PBEsol on HSE06 geometries run on 4H-SiC (P63mc), H_i–Ge_Si center, 4H polytype, quasi-cubic silicon site, 0 charge state, spin-1/2, approximately Cs symmetry (remark: this charge is never the stable one) finished: net unpaired spin on all carbon atoms combined = 0.38 electrons, net unpaired spin on all germanium atoms combined = 0.00 electrons, net unpaired spin on all hydrogen atoms combined = 0.42 electrons, net unpaired spin on all silicon atoms combined = 0.20 electrons